DFT results

Formula, Case, Theory, Remark, Result
"HfO2 (polar orthorhombic, Pca2_1) co-doped with Y on 12.5% and Ge on 6.25% of cation sites, with charge-compensating vacancies on 3.12% of the O sublattice", "zero external stress, single Hf26Y4Ge2O62 SQS cell, lowest-lying free (unconstrained) switching path found, 32-f.u. cell", HSE06 on r2SCAN+rVV10 geometries, -, theoretical band-gap energy (at the transition state) 5.17 eV
polar orthorhombic (Pca21) HfO2 with La on 6.25% of the cation sites and Ta on 6.25% of the cation sites, "stress-free, one quasi-random Hf28La2Ta2O64 cell, lowest unconstrained path found for polarization reversal in 32 formula units", HSE06 on r2SCAN+rVV10 geometries, the saddle is unconfirmed, theoretical band-gap energy (at the transition state) 5.29 eV
wurtzite AlN containing 25 at.% boron relative to total cations, "zero stress, single Al36B12N48 SQS, homogeneous polarization switching via the nonpolar h-BN-like phase", HSE06 on r2SCAN+rVV10 geometries, -, theoretical band-gap energy (at the transition state) 4.36 eV
the 180° domain wall on (11-20) in wurtzite ZnS, "the armchair inversion boundary, at +2% biaxial strain across the polar axis", HSE06 on r2SCAN+rVV10 geometries, not checked against measurements; small changes of the gap are unreliable, "theoretical band-gap energy (of a single domain, on the supercell's k-mesh) 3.22 eV; theoretical band-gap energy (with the walls, on the supercell's k-mesh) 3.20 eV; valence band maximum referenced to the monodomain VBM 0.04 eV; conduction band offset relative to a single domain 0.02 eV"
"Hf0.5Zr0.5O2 (polar orthorhombic, Pca2_1) co-doped with Y on 12.5% and Ge on 6.25% of cation sites, with charge-compensating vacancies on 3.12% of the O sublattice", "zero external stress, random alloy modelled by one Hf13Zr13Y4Ge2O62 SQS", HSE06 hybrid DFT, not checked against measurements, theoretical band-gap energy (counting any defect levels) 5.41 eV
bilayer of PtSSe (S-Pt-Se from the bottom) on H-MoTe2 in AbA CaB stacking, "anion positions in capital letters, lowest plane first, strained to remove the lattice mismatch", r2SCAN+rVV10, not checked against measurements, theoretical band-gap energy 0.47 eV
"monoclinic HfO2, space group P21/c, doped with indium (12.5% of cation sites) and containing 3.12% compensating oxygen vacancies", "zero external stress, random alloy modelled by one Hf28In4O62 SQS", HSE06 on r2SCAN+rVV10 geometries, not checked against measurements, theoretical band-gap energy (counting any defect levels) 5.15 eV
"(Mg, Ta)-codoped w-AlN with Mg on 16.7% and Ta on 8.33% of cation sites", "(0001) film, +3% biaxial strain, Al36Mg8Ta4N48 SQS cell, homogeneous polarization switching via the h-BN-like structure", HSE06 on r2SCAN+rVV10 geometries, -, theoretical band-gap energy (at the transition state) 1.66 eV